Si: silicon with 1 C, 1 O and 2 Si added, structure 8dbcda / PBEsol / energy relative to the initial configuration: -0.41 eV